compound; space group; method; bulk modulus [GPa]
La2Al2Ge; Cmcm; DFT-r2SCAN; 67
Mg5Ag4Au; P4/mmm; DFT-r2SCAN; 75
Ba2HfMoO6; I4/mmm; r2SCAN+U; 173
Sc2Pd3; Cmcm; DFT-r2SCAN; 126
Zr3Ti2Si3; P63/mcm; DFT-r2SCAN; 139
Sc6ZrAl; Cmmm; DFT-r2SCAN; 62
G-phase Ti6Ni16Ge7; -; DFT-r2SCAN; 197
Co4RhS8; C2/m; DFT-r2SCAN; 91
Y3Mg3RhIr2; P-62m; DFT-r2SCAN; 96
Sr2Ir3PtGe4; P-4m2; DFT-r2SCAN; 132
C9H7NO4Zn; C2/c; r2SCAN+rVV10; 37
Sr3Ca2Rh2; C2/m; DFT-r2SCAN; 26
Ti4WCo3; P4/mmm; DFT-r2SCAN; 168
CsEuSiS4; P212121; r2SCAN+rVV10; 24
CsNi2S3; P-3m1; DFT-r2SCAN; 35
SrRh2Ga2; Fddd; DFT-r2SCAN; 87
Co3Ge7; Im-3m; DFT-r2SCAN; 139
MgPd4Zn2Ge; P4/mmm; DFT-r2SCAN; 140
Pt3Cu2Zn; P-3m1; DFT-r2SCAN; 210
C7H7ClCuNO2; P21/c; r2SCAN+rVV10; 19
Y5Pd4Al; P4/mmm; DFT-r2SCAN; 88
MoRh6Zn; P4/mmm; DFT-r2SCAN; 256
BaSr3; R-3m; DFT-r2SCAN; 11
Ti2CoRh2CuAl2; P-4m2; DFT-r2SCAN; 184